Task: estimate the LDA result for VMn3Ge2C2 in P3m1 (remark: doubtful: it includes the strain energy of another functional's geometry).
Answer: formation energy -0.20 eV/atom

Q: What does r²SCAN give for Al3B2P3As2 in R3m (-0.75% biaxial strain in the (0001) plane)?
A: The computed Eg is 0.72 eV.

Q: What does LDA give for Ga2Al2As3Sb in Cmm2?
A: The V/N is 23.7 A^3/atom.

Q: What does MACE-MPA-0 (machine-learned potential) give for ZnCd3Hg2Se4Te2 in Cm?
A: The bulk modulus is 40 GPa.

Task: estimate the HSE06 result for LaInF6 in Fm-3m.
Answer: elastic constant C44 8.95 GPa and Poisson's ratio (Hill) 0.341

Task: estimate the rSCAN result for Ta2Si3C5 in P3m1 (-2.25% uniaxial strain along [0001], other dimensions held).
Answer: DOS within ~0.2 eV of EF 0.264 states/eV per atom

Q: What does PET-MAD-S 1.6 (machine-learned potential) give for ordered Cs0.5Na0.5SnCl3 in R3?
A: The elastic constant C44 is 4.89 GPa, the Poisson's ratio (Hill) is 0.367, the polycrystalline P-wave velocity is 1.984 km s⁻¹, the polycrystalline shear wave velocity is 0.909 km s⁻¹ and the Debye temperature derived from elastic moduli is 94.84 K.

Q: What does r2SCAN+D3(BJ) give for Hf2ZrS3Se3 in P3m1 (at 1 GPa)?
A: The lowest optical-branch frequency at the BZ center (negative for an imaginary mode) is 21.97 cm^-1.

Q: What does PET-OMat-S (machine-learned potential) give for ordered LaTa1.5Nb0.5Ru3 in I4mm?
A: The bulk modulus is 151 GPa.

Q: What does rVV10 give for Bi2S2Te in C2/m (-1.5% uniaxial strain along [100]) (remark: doubtful: it relaxed to a cell whose proportions differ from the given one's by over 8%)?
A: The computed Eg is 0.90 eV.

Task: estimate the HSE06 result for RbBaAs (rubidium barium arsenide) in P4/nmm.
Answer: computed min. direct gap 1.352 eV

Task: estimate the HSE12 result for SnTe2 in R-3m.
Answer: DOS within ~0.2 eV of EF 0.354 states/eV per atom and average band velocity magnitude at EF 5.560 10⁵ m/s

Task: estimate the SCAN+rVV10 result for BAl3Sb4 in R3m.
Answer: V/N 26.5 A^3/atom

Task: estimate the r²SCAN result for ordered AlP0.2As0.4Sb0.4 in Imm2.
Answer: lowest optical-branch frequency at the BZ center (negative for an imaginary mode) 60.13 cm^-1

Task: estimate the r²SCAN result for intermetallic TiTa2Nb3 in P4/mmm.
Answer: DOS within ~0.2 eV of EF 1.627 states/eV per atom

Q: What does SevenNet-l3i5 (machine-learned potential) give for Rb2TeO4 (rubidium tellurate) in I4/mmm?
A: The lowest optical-branch frequency at the BZ center (negative for an imaginary mode) is 85.36 cm^-1.

Task: estimate the r²SCAN result for K3SbTe3 in R3m.
Answer: unit-cell edge length a 11.66 Å, c lattice constant 7.151 Å, density ρ 3.679 g cm⁻³ and average nearest-neighbor distance 3.112 Å

Q: What does PBEsol give for Rb2PdH6 (rubidium palladium hydride) in Fm-3m?
A: The hole effective mass mh* harmonically averaged over directions is 3.560 m₀, the Hill shear modulus is 7.32 GPa, the Young's modulus (Voigt–Reuss–Hill average) is 18.89 GPa, the elastic constant C11 is 24.66 GPa and the elastic constant C12 is 10.19 GPa.

Task: estimate the WC result for ordered CaSe0.8Te0.2 in I4/m (-1% biaxial strain in the (001) plane).
Answer: total energy per atom referenced to zero strain 2.212 meV atom⁻¹ and average in-plane stress (tensile positive) -1.323 GPa

Q: What does MS2 give for ZrAuAg2 in Pmm2?
A: The formation energy is -0.21 eV/atom.

Task: estimate the vdW-DF-cx result for SrCdO2 (strontium cadmium oxide) in R-3m.
Answer: formation energy -2.18 eV/atom

Q: What does MACE-MPA-0 (machine-learned potential) give for Ca2LaTaO6 (calcium lanthanum tantalum oxide) in C2/m (+1.12% shear strain between [100] and [010])?
A: The total energy per atom referenced to zero strain is 0.112 meV atom⁻¹ and the stress in shear is 0.220 GPa.

Task: estimate the rVV10+SOC result for ordered Si0.5Ge0.5 in P3m1.
Answer: lowest optical-branch frequency at the BZ center (negative for an imaginary mode) 57.29 cm^-1

Q: What does HSE06 give for ordered LiTlS0.5Te1.5 in C2?
A: The V/N is 31.1 A^3/atom.